When tetragonal RhCoSrP₂ in I4̄m2 is calculated with r2SCAN, the electric field gradient (EFG) V_zz at strontium nuclei is -2.15 ×10²¹ V/m², the Sr quadrupolar asymmetry parameter η_Q is 0.03, the unsigned quadrupole coupling constant (QCC) of Sr is 15.9 MHz, the frequency of the uppermost Sr NQR line is 2.65 MHz, the electric field gradient (EFG) V_zz at cobalt nuclei is 0.17 ×10²¹ V/m² and the Co quadrupolar asymmetry parameter η_Q is 0.14.

We ran r2SCAN+U+rVV10 on trigonal Mn₂CaRbI₈ in P3̄ and found that its (ρλ)_max (worst transport axis) is 151 ×10⁻¹⁶ Ω m² and its spin polarization of the current is 100 %.

When BiP3O9 in C2221 is calculated with r2SCAN shifted to the HSE06 gap + spin-orbit coupling, the refractive index in the long-wavelength limit is 1.73, the ε_∞ is 3.00, the index of refraction at 589 nm is 1.76, the zero-frequency electronic birefringence Δn(0) is 0.011, the 589 nm birefringence is 0.010 and the reciprocal dispersive power is 41.

We ran r2SCAN+U on tetragonal Bi₂CeO₄Br in P4/mmm and found that its net magnetization is 0.00 μ_B/atom.

We ran r2SCAN on hexagonal Al₂CoSc₆ in P6̄2m and found that its m(Co) is 1.02 μ_B and its m(Al) is -0.08 μ_B.

When Tb5Si3B in P63/mcm is calculated with r2SCAN, the volume per atom is 22.6 A^3/atom.

When monoclinic CuK₂P₃S₉ in P2₁/c is calculated with r2SCAN+rVV10, the DOS effective mass m_d* of the conduction band is 2.7 m_0, the effective density of states in the conduction band at 300 K is 1.1e+20 cm^-3, the energy separation to the next conduction band is 0.00 eV, the hole effective mass m_h* is 7.1 m_0, the valence-band density-of-states effective mass is 6.5 m_0 and the hole effective density of states (Nv) at 300 K is 4.2e+20 cm^-3.

When monoclinic FeHf₃Si₃ in C2/m is calculated with r2SCAN, the maximum local spin magnetic moment μ_spin within a sphere is 1.46 μ_B.

When Mn2GaC MAX phase in P63/mmc is calculated with r2SCAN (remark: metallic, and in good metals electrons carry most of the heat), the B/G ratio is 1.70, the longitudinal elastic wave velocity (v_l) is 6.46 km/s, the sound velocity v_T (shear mode) is 3.71 km/s, the v_m is 4.12 km/s, the characteristic Debye temperature Θ is 547 K and the minimal lattice thermal conductivity (k_min) is 1.5 W m⁻¹ K⁻¹.

When orthorhombic Sn₂PdLa₃ in Pnma is calculated with r2SCAN, the NN Pd–Sn separation is 2.85 Å and the NN La–Pd separation is 3.12 Å.

When rhombohedral HoRbS₂ in R3̄m is calculated with r2SCAN+rVV10 (remark: 4f levels left out), the first-order pressure coefficient of the electronic gap is -45.6 meV/GPa, the calculated slope of E_g versus the natural logarithm of volume is 2.29 eV and the modulus of hydrostatic compression is 50.2 GPa.

We ran r2SCAN on RbCrOsO6 in P312 and found that its electric field gradient (EFG) V_zz at rubidium nuclei is -5.03 ×10²¹ V/m², its Rb quadrupolar asymmetry parameter η_Q is 0.04, its unsigned quadrupole coupling constant (QCC) of Rb is 16.2 MHz, its frequency of the uppermost Rb NQR line is 8.11 MHz, its electric field gradient (EFG) V_zz at chromium nuclei is 0.44 ×10²¹ V/m² and its Cr quadrupolar asymmetry parameter η_Q is 0.62.

We ran r2SCAN+rVV10 shifted to the HSE06 gap on C15H10F3NO2 in P21 and found that its lowest photon energy with direct absorption coefficient α_dir ≥ 1 μm⁻¹ is 3.68 eV, its calculated blueshift of the absorption onset from the bandgap is 0.01 eV, its lowest photon energy with direct absorption coefficient α_dir ≥ 10 μm⁻¹ is 3.86 eV, its direct contribution to the absorption coefficient at 589 nm is 0.00 per μm and its η_max of an ideal 0.5 μm thick solar cell (direct transitions only) is 0.6 %.

When tetragonal AlCu₂Sc₂ in P4/mbm is calculated with r2SCAN, the ε_2^inter(0.5 eV) is 56, the ε_2^inter(0.75 eV) is 40, the ε_2^inter(1 eV) is 39, the ε_2^inter(1.25 eV) is 24, the ε_2^inter(1.5 eV) is 19 and the ε_2^inter(2 eV) is 16.

We ran r2SCAN on trigonal GaSrGe₂ in P3̄m1 and found that its E_f is -0.46 eV atom⁻¹.

When orthorhombic Pd₃Ni₂Nb in Cmmm is calculated with r2SCAN, the PDOS(E_F) of niobium 4d orbitals per eV per atom of Nb is 0.96, the PDOS(E_F) of nickel 3d orbitals per eV per atom of Ni is 0.91 and the PDOS(E_F) of palladium 4d orbitals per eV per atom of Pd is 0.29.